Computed values

Mg3S2Se in P3m1; HSEsol; calculated widest gap in the density of states around E_F: 3.639 eV; calculated E_gap (HOMO-LUMO): 3.639 eV